Simulation summary

formula; space group; theory; net magnetic moment μ [μ_B/atom]
CuS; F-43m; r2SCAN+rVV10; 0.0
Cs1 I1 O6 Sb4; No. 191; r2SCAN+rVV10; 0.0